Within DFT (r2SCAN), Cs₆LiTl₅Sn₇ [P1, triclinic] is found to have a magnetic moment per atom of 0.00 μB per atom.